First-principles data

Crystal, Space group, Case, Method, Result, experiment
Ca3Ag2Sn2As4, P-3m1, +1% isotropic strain within the (0001) plane, r2SCAN+rVV10, cell parameter a 4.371 Å; c 17.00 Å; density ρ 5.155 g/cc; mean nearest-neighbour distance 2.809 Å; distance from silver to the closest atom in its first coordination shell 2.525 Å; longest Ag–X distance (X = first-shell neighbor) 2.525 Å, -
Ti2GaC, R3m, -, DFT-r2SCAN, cell parameter a 3.059 Å; c 20.19 Å; density ρ 5.404 g/cc; mean nearest-neighbour distance 2.284 Å, -
Bi2SSeTe, Pm, -, r2SCAN+D3(BJ), cell parameter a 7.220 Å; lattice parameter b 4.181 Å; c 10.20 Å; density ρ 7.241 g/cc; mean nearest-neighbour distance 2.878 Å; β angle of the conventional unit cell 102.0 °, -
CdHg3S2Te2, R3m, -2% uniaxial strain along [1-100], DFT-r2SCAN, cell parameter a 4.368 Å; c 43.57 Å; density ρ 7.044 g/cc; mean nearest-neighbour distance 2.654 Å; distance from mercury to the closest atom in its first coordination shell 2.544 Å; longest Hg–X distance (X = first-shell neighbor) 2.841 Å, -
Mg2Zn3O5, Imm2, -3% biaxial strain in the (001) plane, DFT-r2SCAN, cell parameter a 3.140 Å; lattice parameter b 15.67 Å; c 4.721 Å; density ρ 4.644 g/cc; mean nearest-neighbour distance 1.955 Å; distance from magnesium to the closest atom in its first coordination shell 1.948 Å, -
TiW2Mo4Al, R3m, [0001] axis strained uniaxially by -1%, DFT-r2SCAN, cell parameter a 4.478 Å; c 42.97 Å; density ρ 11.04 g/cc; mean nearest-neighbour distance 2.669 Å; distance from molybdenum to the closest atom in its first coordination shell 2.635 Å; longest Mo–X distance (X = first-shell neighbor) 3.190 Å, -
Pt2SnSi2, P63/mmc, -, DFT-r2SCAN, cell parameter a 4.057 Å; c 12.37 Å; density ρ 10.64 g/cc; mean nearest-neighbour distance 2.472 Å, -
NaSrSb, P63/mmc, -0.5% uniaxial strain along [1-100], DFT-HSE06, cell parameter a 5.637 Å; c 6.908 Å; density ρ 4.041 g/cc; mean nearest-neighbour distance 3.324 Å; distance from antimony to the closest atom in its first coordination shell 3.258 Å; longest Sb–X distance (X = first-shell neighbor) 3.706 Å, -
Pt2AuCu2Pd3, C2/m, -, DFT-r2SCAN, cell parameter a 7.752 Å; lattice parameter b 7.799 Å; c 5.442 Å; density ρ 14.65 g/cc; mean nearest-neighbour distance 2.721 Å; β angle of the conventional unit cell 134.6 °, -
Ag3Ni4Si, P4/mmm, pressure: 9 GPa, DFT-r2SCAN, cell parameter a 2.702 Å; c 13.57 Å; density ρ 9.832 g/cc; mean nearest-neighbour distance 2.502 Å; Ag-site bond length averaged over the 12 nearest neighbours 2.664 Å, -
CaZn, Pnma, -, DFT-r2SCAN, cell parameter a 7.987 Å; lattice parameter b 4.445 Å; c 5.916 Å; density ρ 3.335 g/cc; mean nearest-neighbour distance 2.830 Å, "CaZn (CrB type, Cmcm): density = 3.23 g/cm³ (X-ray density, X-ray diffraction)"
SrAu2GeS2Se2, P21212, -, DFT-HSE06, cell parameter a 7.590 Å; lattice parameter b 8.652 Å; c 6.519 Å; density ρ 6.022 g/cc; mean nearest-neighbour distance 2.401 Å, -
MgCu2SiSSe3, Cm, +0.8% biaxial strain in the (001) plane, DFT-HSE06, cell parameter a 8.005 Å; lattice parameter b 8.034 Å; c 6.644 Å; density ρ 4.336 g/cc; mean nearest-neighbour distance 2.287 Å; distance from copper to the closest atom in its first coordination shell 2.310 Å, -
Mg2HfGeO6, R3, [0001] axis strained uniaxially by +2.4%, DFT-HSE06, cell parameter a 5.103 Å; c 14.15 Å; density ρ 6.179 g/cc; mean nearest-neighbour distance 1.956 Å; distance from oxygen to the closest atom in its first coordination shell 1.864 Å; longest O–X distance (X = first-shell neighbor) 2.219 Å, -
HgGaSe2, I4/mcm, pressure: 2 GPa, DFT-r2SCAN, cell parameter a 7.826 Å; c 6.114 Å; density ρ 7.598 g/cc; mean nearest-neighbour distance 2.576 Å; distance from mercury to the closest atom in its first coordination shell 3.057 Å; longest Hg–X distance (X = first-shell neighbor) 3.286 Å, -
Ru3Ni2Cu, P4mm, -0.75% isotropic strain within the (001) plane, DFT-r2SCAN, cell parameter a 2.614 Å; c 10.81 Å; density ρ 10.89 g/cc; mean nearest-neighbour distance 2.544 Å; distance from nickel to the closest atom in its first coordination shell 2.482 Å; longest Ni–X distance (X = first-shell neighbor) 2.614 Å, -
Hf2N2O, C2/m, +2% biaxial strain in the (001) plane, DFT-r2SCAN, cell parameter a 13.86 Å; lattice parameter b 3.304 Å; c 8.033 Å; density ρ 11.06 g/cc; mean nearest-neighbour distance 2.119 Å; distance from hafnium to the closest atom in its first coordination shell 2.055 Å, -
FePt6Ni, P4/mmm, -1% biaxial strain in the (001) plane, DFT-PBEsol, cell parameter a 3.802 Å; c 7.742 Å; density ρ 19.07 g/cc; mean nearest-neighbour distance 2.688 Å; distance from iron to the closest atom in its first coordination shell 2.688 Å; longest Fe–X distance (X = first-shell neighbor) 2.710 Å, -
InAlBSb3, P1, "Cm configuration, 71% heteroatomic pairs", DFT-PBEsol, cell parameter a 4.150 Å; lattice parameter b 6.073 Å; c 7.303 Å; density ρ 5.403 g/cc; mean nearest-neighbour distance 2.442 Å, -
CsReCl6, R-3m, at 2 GPa, DFT-r2SCAN, cell parameter a 6.579 Å; c 17.77 Å; density ρ 3.977 g/cc; mean nearest-neighbour distance 2.479 Å; distance from chlorine to the closest atom in its first coordination shell 2.308 Å; longest Cl–X distance (X = first-shell neighbor) 2.308 Å, -
Ba2TaO4, I4/mmm, [001] axis strained uniaxially by -0.8%, DFT-r2SCAN, cell parameter a 4.104 Å; c 13.27 Å; density ρ 7.722 g/cc; mean nearest-neighbour distance 2.208 Å; distance from tantalum to the closest atom in its first coordination shell 2.014 Å; longest Ta–X distance (X = first-shell neighbor) 2.052 Å, -
Ti6ZnSn, P4/mmm, -, DFT-r2SCAN, cell parameter a 5.778 Å; c 4.065 Å; density ρ 5.767 g/cc; mean nearest-neighbour distance 2.843 Å; distance from titanium to the closest atom in its first coordination shell 2.811 Å; longest Ti–X distance (X = first-shell neighbor) 2.967 Å, -
ordered GaTe0.5S0.5, R3m, [1-100] axis strained uniaxially by -1%, HSE06+D3, cell parameter a 3.827 Å; c 24.69 Å; density ρ 4.729 g/cc; mean nearest-neighbour distance 2.459 Å; distance from gallium to the closest atom in its first coordination shell 2.401 Å; longest Ga–X distance (X = first-shell neighbor) 2.600 Å, -
Ca2NbN3, C2/c, -1% biaxial strain in the (010) plane, DFT-r2SCAN, cell parameter a 5.853 Å; lattice parameter b 10.71 Å; c 11.91 Å; density ρ 3.835 g/cc; mean nearest-neighbour distance 2.070 Å; distance from niobium to the closest atom in its first coordination shell 1.872 Å, -